Calculated properties

Compound; System; Theory; Remark; Result
amorphous O-Al-Hf (25 at.% Al and 12.5 at.% Hf, balance O); substitutional silicon impurity at the oxygen site; HSE; "this method missed its lab check; a learned potential made the glass; only 2 of 6 sites gave a value"; std. dev. over sites, vertical level vs. VBM, +2 → +1 0.14 eV
amorphous Al2O3; Ga on Al's site; HSE; "this method missed its lab check; a learned potential made the glass; often inside a band"; std. dev. over sites, vertical level vs. VBM, -1 → -2 0.28 eV